Simulation summary

Hf at the Cu(111)/TaN(0001) coincidence interface with N-terminated WC-type TaN, optimal segregation site, A = 0.66 nm² per solute, coincidence lattice of 4:3 surface meshes, azimuthal rotation 30°, TaN strained by -0.6% and -0.6%
functional: r²SCAN
remark: an idealized interface, with no sites tried inside the TaN; the two sides sheared, so it depends on the coverage
shortest Hf-N distance from the solute: 2.06 Å
shortest Hf-Cu distance from the solute: 2.59 Å
Bader charge of the Hf solute: 1.98 e
Voronoi volume of the Hf solute: 11.4 Å³